## InSb3Se6 (P2_1/m, No. 11)
r²SCAN's bands fitted to HSE06's (with spin-orbit coupling) results
HSE06+SOC band gap of the bands used: 0.60 eV

## Y3ScS6 (P21/m), (30-1) surface
r²SCAN+rVV10 results
E_surf: 0.87 J/m^2

## HfTi2C (Cmmm, No. 65), (100) facet
DFT-r2SCAN results
E_surf: 1.98 J/m^2

## Na2Ga7Ge (P-4m2, No. 115)
DFT-r2SCAN results
formation energy from the elements: -0.15 eV atom⁻¹

## Ba2CdBi2 (Cmc21)
r²SCAN+rVV10 with the gap of HSE06, with independent particles results
193 nm k value of the film: 1.78
Re(ñ) of the film at 193 nm: 0.99

## ordered Cd0.25Zn0.75S (I-42m, No. 121), temperature: 300
DFT-r2SCAN results
κL along the highest-κ direction at 300 K (r2SCAN, BTE): 14.24 W/(m K)
isotope-pure κph at T = 300 K, averaged over directions (BTE, r2SCAN): 14.60 W/(m K)
Γ_4ph/Γ_total of heat-carrying phonons at 300 K (r2SCAN, BTE): 17.4 %
phonon mean-free-path at a normalised accumulated thermal conductivity of 0.5 at 300 K (Peierls–Boltzmann equation, r²SCAN): 220.8 nm
lattice thermal conductivity along the a axis at 300 K from the Boltzmann transport equation with r2SCAN: 14.24 W/(m K)
κL along b at 300 K (r2SCAN, phonon BTE): 14.24 W/(m K)

## PrNi2Sn2 (I4/mmm)
Meep, on r²SCAN+rVV10 results
polarization extinction ratio (PER) of the wire grid at 248 nm: 32.3 dB
TM transmittance of the wire-grid polarizer at 248 nm: 47 %

## LuGaO3 (P6_3cm, No. 185)
DFT-r2SCAN results
electronic part of the relative permittivity (εel): 3.96

## ScHf2Sn (P4/mmm)
DFT-r2SCAN results
average volume per atom: 21.7 Å^3/atom

## ScCrVSe4 (Cm)
Boltzmann equation in r²SCAN results
ratio of coherence conductivity κc to total lattice thermal conductivity κL at 300 K (BTE with the r2SCAN functional): 1.85 %
r2SCAN Boltzmann-equation mean phonon linewidth relative to frequency at 300 K: 0.93 %

## FeV2O6 (C2/c)
r²SCAN+U results
calculated band gap: 1.30 eV

## CuHg2AlS4 (I-4, No. 82), temperature: 300, mass of: Hg, mass: 65.4
Boltzmann equation in r²SCAN, with Hg's mass set to 65.4 results
coherence fraction κC/(κP + κC) at 300 K from r2SCAN BTE calculations with one element's mass modified: 10.27 %
four-phonon scattering fraction for heat-carrying modes at 300 K from the Boltzmann transport equation with r2SCAN and an altered atomic mass for one element: 31.4 %
phonon mean free path at 50% cumulative lattice thermal conductivity at 300 K (BTE, r2SCAN, one element's mass changed): 71.0 nm
BTE-calculated LTC along the a axis at 300 K using r2SCAN with one element assigned a different mass: 1.59 W/(m K)
κl,b (300 K, BTE, r2SCAN, mass substitution on one element): 1.59 W/(m K)
κL along c at 300 K (r2SCAN BTE, mass of one atomic species changed): 1.74 W/(m K)

## NbSe5 (Cmcm, No. 63)
DFT-r2SCAN results
magnetic moment per atom: 0.00 μB per atom

## Nb2PdS5 (C2/m)
DFT-r2SCAN results
calculated density: 4.87 g/cm³
formation energy ΔEcp relative to the most competing phases: 3 meV atom⁻¹
cohesive energy: 4.98 eV atom⁻¹
density of states at the Fermi level: 0.26 per eV per atom

## BaCu(AsO4)F (P2_12_12_1, No. 19)
r²SCAN+U results
G: 33 GPa
E-modulus: 87 GPa

## Ti4Zn2O (C2/m, No. 12), wavelength: 555, thickness: 200
PBEsol, for the best-conducting or the mean polarisation results
remark: above a zero of ε1 at 2.45 eV that is too damped to count
ħω_p of the lowest plasmon (most conductive polarisation or polarisation average): 15.37 eV

## Cs10Mo6N15 (R-3c, No. 167)
DFT-HSE06 results
average volume per atom: 23.1 Å^3/atom

## RbLaSe4 (P4/nbm, No. 125)
DFT-HSE06 results
average volume per atom: 30.5 Å^3/atom

## LaAgIn5 (P4/mmm, No. 123)
anisotropic Eliashberg theory in PBEsol results
Tc obtained by solving the anisotropic Eliashberg equations: 0.7 K

## Pd4Ge (P-42_1c, No. 114), start: r²SCAN
G0W0 from r²SCAN results
G0W0 quasiparticle lifetime of electrons 2 eV above the Fermi level: 7.3 fs
single-shot GW inelastic MFP of excited electrons at 2 eV: 3.5 nm
τh at 2 eV (G₀W₀): 3.0 fs
hole IMFP at 2 eV (G0W0): 0.4 nm
single-shot GW inelastic MFP of excited electrons at 5 eV: 1.4 nm

## SrCa3O4 (Pm-3m), temperature: 300
DFT-HSE06 results
lattice thermal conductivity along the c axis at 300 K (BTE, HSE06): 10.50 W/(m K)

## Y2FeSbO7 (Imma, No. 74)
DFT-r2SCAN results
max. atomic moment: 3.91 Bohr magnetons
magnetisation μ0M: 0.00 T
ferromagnetic stabilization energy relative to the lowest competing magnetic order: -92 meV per magnetic atom

## As2OSe2 (P-1, No. 2)
r²SCAN+rVV10 results
κL along the highest-κ direction at 300 K (r2SCAN, BTE): 2.10 W/(m K)

## AuSi (Cmcm, No. 63), (100) facet
DFT-PBEsol results
E_surf: 0.71 J/m^2